Simulation summary

compound & symmetry & system & theory & result \\
\hline
Ge5Te6 & C2/m & In substituting for Ge (site 2 of 3), 1 in 15 & DFT (r2SCAN) & density of states within about 0.4 eV of the Fermi level 0.410 states/eV per atom \\
delta-Pd2Al3 & P-3m1 & Sb substituting for Pd, 1 in 12 & rev-vdW-DF2 & density of states within about 0.4 eV of the Fermi level 0.222 states/eV per atom \\
W4Mo3CrC8 & Amm2 & neutral molybdenum vacancy (site 2 of 3), periodic cell with 32 atoms & hybrid DFT (HSE06) & density of states within about 0.4 eV of the Fermi level 0.204 states/eV per atom \\
W3Rh5 & Amm2 & neutral tungsten vacancy (site 2 of 3), periodic cell with 32 atoms & MS0 & density of states within about 0.4 eV of the Fermi level 0.697 states/eV per atom \\
Hf2Zr2Al3 & Cmmm & neutral aluminum vacancy, periodic cell with 28 atoms & N12 & density of states within about 0.4 eV of the Fermi level 0.676 states/eV per atom \\
PdNi7Ge4 & Pm & iridium substitutional on nickel (site 2 of 7), on 1 of 14 sublattice sites & DFT (PBEsol) & density of states within about 0.4 eV of the Fermi level 0.457 states/eV per atom \\
FePd2Ni5 & I4/mmm & - & optPBE-vdW & density of states within about 0.4 eV of the Fermi level 1.089 states/eV per atom; spin polarisation near the Fermi level -45.87 %; largest spin moment on one atom 2.836 μB \\
TiB & Pnma & - & r2SCAN-L & density of states within about 0.4 eV of the Fermi level 0.527 states/eV per atom \\